First-principles data

Q: What does LAK on r²SCAN geometries give for a Zn atom (bonded to 4 O at 1.95 to 2.00 Å) in low-density a-InGaZnO4 (ρ = 5.53 g/cm³) (quenched sample no. 1, free of defects) (remark: such values missed their lab check; a learned potential made the glass)?
A: The ⁶⁷Zn quadrupole coupling C_Q (eQV_zz/h) is -15.9 MHz.